Computed values

r²SCAN predicts that hafnium platinum gallium antimonide (Hf2Pt2GaSb) (I-42d) (remark: signs depend on the cell's orientation) has a piezoelectric stress coefficient (e14) of -0.24 C/m² and a piezoelectric stress coefficient (e36) of -0.20 C/m². r2SCAN+U predicts that Ca1 La1 Mn1 Nb1 O6 (Pc) has a volume of 12.8 Å³ per atom. r2SCAN+U predicts that NiCoP4O12 (nickel cobalt cyclotetraphosphate) (C2/c) (remark: without LO-TO splitting) has a highest zone-center phonon frequency of 1341 cm⁻¹. r²SCAN gives Ca1 O6 Pd1 Se1 (P312) a largest Pockels coefficient of 1.87 pm/V, a largest n3r of 25.7 pm/V and a largest n3r over the permittivity along the field of 2.15 pm/V. r²SCAN gives Ca2Mg2GeSi (P4mm) (at 600 K) a frequency below which heat is carried (50%) of 74 cm-1 and a frequency below which heat is carried (90%) of 179 cm-1. r2SCAN+U and HSE06 gives 1T-Li2MnO2 a strongest infrared line of 475 cm-1, a strongest infrared line's intensity of 1253 km/mol, a total infrared intensity of 2664 km/mol and a highest polar longitudinal frequency of 689 cm-1. r²SCAN predicts that calcium vanadium nitride (Ca5VN5) (Pbcm) has a rms displacement along one axis at 298 K (Ca) of 0.081 Å, a rms displacement along one axis at 298 K (V) of 0.061 Å and a rms displacement along one axis at 298 K (N) of 0.088 Å. HSE06 + spin-orbit coupling gives holes in the valence band of Sb2Se3 (antimony selenide) (R-3c) a Seebeck coefficient at 900 K (doping 1e+18 per cm³) of 1 μV/K, a Seebeck coefficient at 900 K (doping 1e+19 per cm³) of 100 μV/K and a Seebeck coefficient at 900 K (doping 1e+20 per cm³) of 109 μV/K. r2SCAN+rVV10 and r2SCAN gives defect chalcopyrite cadmium aluminum selenide (I-4) an electron Frohlich coupling of 0.602, an electron polaron binding of 19 meV, an electron polaron mass of 0.24 m_e and a mean longitudinal polar phonon of 31 meV. r2SCAN+rVV10 gives rubidium neodymium telluride (RbNdTe4) (P4/nbm) a percent change of axes for 1 percent of volume (a) of 0.21 and a percent change of axes for 1 percent of volume (c) of 0.57. r²SCAN predicts that IrO2 (iridium oxide) (P42/mnm) has a thermal pressure at 300 K (a) of 2.8 MPa/K, a thermal pressure at 300 K (b) of 2.8 MPa/K and a thermal pressure at 300 K (c) of 3.0 MPa/K. r²SCAN predicts that MoO3 (molybdenum trioxide) (Pna21) has a band edge's slope at 300 K (conduction edge at a fixed lattice) of -0.11 meV/K, a band edge's zero point shift (conduction edge at a fixed lattice) of -205 meV and a band edge's shift at 300 K (conduction edge at a fixed lattice) of -224 meV.